the gas-phase dissociative electron attachment e⁻ + RhF(OH) → RhF + OH⁻
functional: r2SCAN-D4//ωB97X-D3(BJ)
remark: not checked against measurements; an electronic state is unsure
reaction threshold energy from thermochemistry at 0 K: 1.95 eV

the gas-phase dissociative ionization e⁻ + SiH(NHtBu) → SiH⁺ + NHtBu + 2 e⁻
functional: B2GP-PLYP-D3(BJ)//ωB97X-D3(BJ)
remark: not checked against measurements
reaction threshold energy from thermochemistry at 0 K: 12.18 eV